Computed values

hafnium titanium oxide (HfTi3O8) (Cmmm), (100) plane strained biaxially by +1.5% by PBE+U -> harmonic average of the effective mass of holes over crystal directions 2.061 m0
La2GeI2 (R-3m) by rev-vdW-DF2 -> incompressibility 24 GPa
scandium aluminum bismuth oxide (Sc2AlBiO6) (R3), (0001) plane strained biaxially by +2% by LDA -> calculated energy gap 2.48 eV
TaNb3Si3Ge (Pm), ε_[001] = -1.2%, uniaxial by PET-MAD-S 1.6 (machine-learned potential) (remark: doubtful: it relaxed to a cell whose proportions differ from the given one's by over 8%) -> volume per atom 16.4 Å³ per atom
Ga-Al-Bi compound GaAlBi2 (P3m1) by r2SCAN -> crystallographic density D_x 6.642 g cm⁻³, average nearest-neighbour interatomic distance 2.751 Å, unit-cell parameter a 4.483 Å, cell length c 7.392 Å, mean Bi-site bond distance (CN = 4) 2.754 Å
SbGa4As5 (Cm) by PBE+D3 -> volume per atom 24.3 Å³ per atom
hafnium zirconium cobalt boride (HfZrCo6B) (P4mm) by WC -> DOS within ~0.2 eV of E_F 0.768 states/eV per atom, spin polarisation of the electronic states near the Fermi level -57.76 %, largest atomic spin magnetic moment 0.648 Bohr magnetons
PtNi3Ge2Si2 (P4mm), (001) plane strained biaxially by -3% by PBE -> volume per atom 12.9 Å³ per atom
Si5GeN8 (Pm), (001) plane strained biaxially by +3% by r2SCAN -> volume per atom 11.1 Å³ per atom
Li-Mg-Pb-Sn compound Li4Mg2PbSn (R-3m) by PBE -> formation energy per atom -0.30 eV/atom
magnesium cadmium zinc oxide (Mg2CdZnO4) (P4/mmm) by mBJ -> calculated smallest valence-to-conduction band gap at the same k-point 4.151 eV
rubidium aluminum oxide (RbAlO2) (Fd-3m), (110) plane strained biaxially by +3% by LDA -> average electron effective mass 0.37 m0